1. unsupported (201) nanosheet comprising 8 cationic layers of antipolar Pbca-HfO₂, 6 adsorbed H₂O per face per 74 Å² surface unit cell, indices based on a 10.0 × 5.2 × 5.0 Å unit cell: one-shot HSE06 on r2SCAN+rVV10 orbitals and geometries (remark: not checked against measurements; some molecules are loosely bound and turn easily; sensitive to the arrangement of H; the k-mesh can miss a band edge) EA (bulk band edge, mean of both faces) 1.40 eV
2. a free-standing (-101) film of 8 cation layers cut from monoclinic (P21/c) ZrO2, with 5 H2O taken up on each face per 35 Å² cell: one-shot HSE06 on r2SCAN+rVV10 orbitals and geometries (remark: not checked against measurements; some molecules are loosely bound and turn easily; sensitive to the arrangement of H; the k-mesh can miss a band edge) electron affinity χ (two-surface average) 1.44 eV
3. vacuum-separated Hf₀.₅Zr₀.₅O₂ (011) slab containing 12 cation planes and constructed from the non-centrosymmetric orthorhombic structure (space group Pca2_1), polar axis: c, ordering: alternate Hf and Zr planes, cell area: 37 Å², adsorbed per face: 3 H₂O/cell, positive-to-negative face transfer: 1 H⁺/cell: one-shot HSE06 on r2SCAN+rVV10 orbitals and geometries (remark: not checked against measurements; some molecules are loosely bound and turn easily; sensitive to the arrangement of H; the k-mesh can miss a band edge) electron affinity χ of the positively poled surface 1.04 eV
4. unsupported (011̄1)-oriented slab of 6 cation layers from the P-3m1 hexagonal polymorph of La₂O₃, clean surfaces, biaxial strain ε = +2%, indices of the 3.9 × 3.9 × 6.1 Å bulk cell: HSE06 on r2SCAN+rVV10 geometries (remark: not checked against measurements; the k-mesh can miss a band edge) EA (bulk band edge, mean of both faces) 0.38 eV
5. free-standing rock-salt (Fm-3m) AlN(110) slab with 10 cation layers, 2×2 surface unit cell, area 46 Å², H₂O adsorbed on both sides, 2 on each: r2SCAN+rVV10 (remark: not checked against measurements; sensitive to the arrangement of H; the k-mesh can miss a band edge) EA (bulk band edge, mean of both faces) -1.66 eV